First-principles data

| compound | space group | system | theory | remark | result |
|---|---|---|---|---|---|
| NiZnAs2Te2 | Pmn21 | - | GGA-PBE | - | density of states N(E) averaged over approximately EF ± 0.4 eV 0.260 states/eV per atom |
| TaNb3N4 | Pmm2 | neutral Nb-on-Ta antisite defect, 32 atoms/cell | r²SCAN | - | density of states N(E) averaged over approximately EF ± 0.4 eV 0.183 states/eV per atom |
| TiTaC | Imma | neutral Ta interstitial, 24-atom cell | r²SCAN | - | density of states N(E) averaged over approximately EF ± 0.4 eV 0.518 states/eV per atom |
| B2 CoAl | Pm-3m | - | SCAN | doubtful | density of states N(E) averaged over approximately EF ± 0.4 eV 0.356 states/eV per atom |
| Nb3CN2 | Amm2 | neutral C vacancy, 30 atoms/cell | r²SCAN | - | density of states N(E) averaged over approximately EF ± 0.4 eV 0.330 states/eV per atom |
| Si3C2Ge | I-4m2 | - | r²SCAN | - | density of states N(E) averaged over approximately EF ± 0.4 eV 0.182 states/eV per atom |
| Re7B3 | P6_3mc | neutral interstitial Re, 40 atoms/cell | r²SCAN | - | density of states N(E) averaged over approximately EF ± 0.4 eV 0.478 states/eV per atom |
| GaSbTe3 | R3m | - | rev-vdW-DF2 | - | density of states N(E) averaged over approximately EF ± 0.4 eV 0.379 states/eV per atom |
| Ta2VB6 | R-3m | - | GGA-PBEsol | - | density of states N(E) averaged over approximately EF ± 0.4 eV 0.396 states/eV per atom |
| CoAgCu2 | P3m1 | substitutional Fe on the Co site, Fe doping level: 11.1% | r2SCAN+rVV10 | - | density of states N(E) averaged over approximately EF ± 0.4 eV 0.451 states/eV per atom; spin polarisation in the vicinity of the Fermi level -36.39 %; cell spin magnetic moment 18.03 Bohr magnetons; maximum spin magnetic moment on a single atom 3.163 Bohr magnetons |
| CaNiZnP2 | I-4m2 | substitutional Ag on the Ni site, site fraction 1/5 | GGA-PBE | - | density of states N(E) averaged over approximately EF ± 0.4 eV 0.388 states/eV per atom |
| PtNi2Al3 | Cmmm | substitutional Ga on the Al site (14-fold site), Ga doping level: 8.33% | GGA-PBEsol | - | density of states N(E) averaged over approximately EF ± 0.4 eV 0.382 states/eV per atom |
| skutterudite-type NiSb3 | - | substitutional Fe on the Ni site, Fe doping level: 12.5% | GGA-PBE | doubtful | density of states N(E) averaged over approximately EF ± 0.4 eV 0.449 states/eV per atom |
| YTiSi | P4/nmm | - | GGA-PBEsol | - | density of states N(E) averaged over approximately EF ± 0.4 eV 1.081 states/eV per atom |
| double perovskite Ba2NaOsO6 | - | neutral H in an interstitial position, 30 atoms/cell | WC | doubtful | density of states N(E) averaged over approximately EF ± 0.4 eV 0.430 states/eV per atom; spin polarisation in the vicinity of the Fermi level 42.74 % |
| NbSn2S6 | P-3m1 | substitutional As on the S site (site 3 of 3), site fraction 1/24 | r2SCAN+D3(BJ) | - | density of states N(E) averaged over approximately EF ± 0.4 eV 0.207 states/eV per atom |
| NbWC | P4/nmm | substitutional Ta on the Nb site, site fraction 1/8 | SCAN | - | density of states N(E) averaged over approximately EF ± 0.4 eV 0.477 states/eV per atom |
| TaSi2 | P3112 | - | GGA-PBE | - | density of states N(E) averaged over approximately EF ± 0.4 eV 0.306 states/eV per atom |
| ScTaPt2Ga2 | Pmc21 | - | LAK | - | density of states N(E) averaged over approximately EF ± 0.4 eV 0.577 states/eV per atom |
| PbSiGe2 | P3m1 | neutral Ge vacancy (next to 1 Pb and 3 Si), 32 atoms/cell | r²SCAN | - | density of states N(E) averaged over approximately EF ± 0.4 eV 0.268 states/eV per atom |
| TaWSe4 | P-3m1 | neutral H in an interstitial position, 36 atoms/cell | rev-vdW-DF2 | - | density of states N(E) averaged over approximately EF ± 0.4 eV 0.440 states/eV per atom |
| NbMoSe4 | P-3m1 | neutral Se vacancy (site 3 of 4), 36-atom cell | GFN1-xTB (tight binding) | - | density of states N(E) averaged over approximately EF ± 0.4 eV 0.566 states/eV per atom |
| Heusler Ni2MnSn | Fm-3m | substitutional Sb on the Sn site, Sb doping level: 12.5% | GGA-PBEsol | - | density of states N(E) averaged over approximately EF ± 0.4 eV 0.641 states/eV per atom; spin polarisation in the vicinity of the Fermi level -25.11 %; cell spin magnetic moment 31.61 Bohr magnetons; maximum spin magnetic moment on a single atom 3.484 Bohr magnetons |
| PtTe | R-3m | Ga substituting for Pt, 1 in 14 | GGA-PBEsol | - | density of states N(E) averaged over approximately EF ± 0.4 eV 0.462 states/eV per atom |
| BaPtSi3 | I4mm | substitutional Ir on the Pt site, site fraction 1/5 | r²SCAN | - | density of states N(E) averaged over approximately EF ± 0.4 eV 0.300 states/eV per atom |
| A15 Nb3Al | - | - | SCAN | - | density of states N(E) averaged over approximately EF ± 0.4 eV 1.178 states/eV per atom |
| Fe7Co | Im-3m | substitutional Zn on the Fe site (next to 8 Fe), Zn doping level: 3.57% | GGA-PBEsol | - | density of states N(E) averaged over approximately EF ± 0.4 eV 0.771 states/eV per atom; spin polarisation in the vicinity of the Fermi level 10.14 %; cell spin magnetic moment 70.06 Bohr magnetons; maximum spin magnetic moment on a single atom 2.470 Bohr magnetons |
| Co2Cu | P-3m1 | substitutional Zn on the Co site, site fraction 1/18 | GGA-PBE | - | density of states N(E) averaged over approximately EF ± 0.4 eV 0.846 states/eV per atom; spin polarisation in the vicinity of the Fermi level -55.92 %; cell spin magnetic moment 26.27 Bohr magnetons; maximum spin magnetic moment on a single atom 1.565 Bohr magnetons |
| LiMgOs2O6 | R32 | - | r²SCAN | - | density of states N(E) averaged over approximately EF ± 0.4 eV 0.537 states/eV per atom |
| Ti3WC2 | Ima2 | - | r²SCAN | - | density of states N(E) averaged over approximately EF ± 0.4 eV 0.625 states/eV per atom |
| TaNb2MoAl12 | Pmmm | - | SCAN | - | density of states N(E) averaged over approximately EF ± 0.4 eV 0.243 states/eV per atom |
| hexagonal close-packed Zn | - | - | LDA | - | density of states N(E) averaged over approximately EF ± 0.4 eV 0.209 states/eV per atom |